monoclinic ordered BiIn0.5Ga0.5O3 in Pm was studied in r²SCAN+rVV10, where its net magnetization equals 0.0 μB per atom. MoOs5Si4 in P4/mmm was studied in r2SCAN, where its volume per atom equals 13 A^3/atom.